DFT results

compound	space group	system	method	ionization energy [eV]
Hg5SeTe4(010) surface	No. 8	film thickness 6.8 Å	HSE06	5.38
Cs2BaI4(010) surface	No. 12	film thickness 5.1 Å	SG4	5.93
MgZn2O3	P-3m1	(11-20) surface, 4.5 Å film	r2SCAN+D3(BJ)	4.56
NiBi2F8	-	sheet	HISS	9.80